Calculated properties

With HSE06, we obtain for Ti substituting for Sc (site 1 of 3) in ScAlN2 (P4mm) (1 in 12) (remark: doubtful: it includes the strain energy of another functional's geometry) a ΔE_sub of 0.42 eV.

Calculations on Ti_Cr⁰ in Ti₂CrMoC₄ (titanium chromium molybdenum carbide) (P-1) (calculated in a cell of 32 atoms) with PBEsol+DMFT yield a largest lasting magnetic moment of any d shell in the paramagnetic regime of 0.920 μB and a largest instantaneous d-shell magnetic moment of 2.104 μB.

With HSE06, we obtain for a (110) slab of MgF₂ (magnesium fluoride) (thickness: approx. 10 Å) a theoretical direct band gap of 8.039 eV.

With HSE06, we obtain for a neutral Ge vacancy in Ca2GeP2 (Cmc21) (30-atom cell) (remark: doubtful: the run may have ended in a false, metastable or unconverged electronic or spin state) a theoretical widest band gap in the vicinity of the Fermi level of 0.473 eV and a theoretical occupied-unoccupied gap of 0.000 eV.

With MACE-MPA-0 (machine-learned potential), we obtain for V_Al⁰ in Pb₂AlTaO₆ (lead aluminum tantalum oxide) (R-3) (40-atom host supercell, chemical potentials taken from the elemental phases) an E_f of 10.09 eV.

With HSE12s, we obtain for the (100) IrGeSe surface (P2₁) (11.2 Å slab) a theoretical band gap of 0.18 eV.

With HSE06, we obtain for the (100) CaGa₂SiN₄ surface (I-42m) (4.9 Å slab) a surface energy of 2.09 J m-2.

Calculations on a (100) slab of LaRuGe₃ (lanthanum ruthenium germanide) (I4mm) (8.8 Å slab) with SG4 (remark: doubtful: it includes the strain energy of another functional's geometry) yield a surface energy of 1.33 J m-2.

With PBEsol, we obtain for BeZnS₂ (beryllium zinc sulfide) (Pmn2₁) a conduction-band effective mass of 0.39 mₑ.

With MACE-MPA-0 (machine-learned potential), we obtain for Tl2InTiCl6 (R-3) a compression modulus of 17 GPa.

Calculations on Oᵢ⁰ in BaPtBiO₆ (barium platinum bismuth oxide) (P312) (calculated in a cell of 27 atoms) with r2SCAN yield a D(E) averaged from about 0.4 eV below to about 0.4 eV above EF of 0.574 states/eV per atom.

With r2SCAN, we obtain for C54 RuAl₂ a cell volume per atom of 13.7 Å³/atom.

With HSE06, we obtain for Ta5Rh (Cmmm) (remark: doubtful: it includes the strain energy of another functional's geometry) an enthalpy of formation of -0.26 eV/atom.

With HSE06, we obtain for Mn_Zr (8-fold site) in Zr₅Ge₃ (zirconium germanide) (P6₃/mcm) (substituted fraction x = 1/20) a D(E) averaged from about 0.4 eV below to about 0.4 eV above EF of 0.391 states/eV per atom, a spin polarisation in the vicinity of the Fermi level of -0.24 %, a total magnetic moment per cell of 3.818 μB and a largest on-site spin moment of 4.249 μB.

With r2SCAN+D3(BJ), we obtain for Zr_V in TiVCl₆ (titanium vanadium chloride) (C2/m) (substituted fraction x = 1/4) a unit cell dimension a of 6.178 Å, a b-axis lattice constant of 10.71 Å, a lattice parameter c of 5.903 Å, a ⟨dNN⟩ (dopant site, 6-fold coordination) of 2.484 Å and an atomic volume change ΔΩ/Ω0 of 1.708 %.

Calculations on V_Sb⁰ (site 1 of 2) in B₇P₄AsSb₂ (Cm) (calculated in a cell of 28 atoms) with HSE06 yield a theoretical widest band gap in the vicinity of the Fermi level of 0.298 eV, a theoretical occupied-unoccupied gap of 0.298 eV, a total magnetic moment per cell of 1 μB and a largest on-site spin moment of 0.213 μB.

With HISS, we obtain for a (11-20) slab of PdAuBi₆ intermetallic (R-3) (3.5 Å slab) (remark: doubtful) a D(E) averaged from about 0.2 eV below to about 0.2 eV above EF of 0.444 states/eV per atom.

With LDA, we obtain for SrPtZn intermetallic (P-62m) a cell volume per atom of 20.5 Å³/atom.

Calculations on Bi2OSF2 (Pmc21) with SevenNet-0+D3(BJ) (machine-learned potential) yield a cell volume per atom of 16.9 Å³/atom.

With r2SCAN, we obtain for the (001) surface of VOF (Pnma) (10.3 Å film) a theoretical band gap of 0.64 eV.

Calculations on a (100) slab of TaNb₂Mo₅ intermetallic (I4/mmm) (9.0 Å slab) with PET-MAD-S 1.6 (machine-learned potential) yield a surface energy of 2.80 J m-2.

Calculations on Zr_Hg in stannite Cu₂HgSnTe₄ (substituted fraction x = 1/4) with r2SCAN+D3(BJ) yield a theoretical occupied-unoccupied gap of 0.000 eV.

With r2SCAN, we obtain for Ir₂Si (iridium silicide) (Pnma) a D(E) averaged from about 0.4 eV below to about 0.4 eV above EF of 0.452 states/eV per atom.

Calculations on Ba₂Sr₄MgIn intermetallic (P4mm) with HSE06 yield a D(E) averaged from about 0.4 eV below to about 0.4 eV above EF of 0.845 states/eV per atom.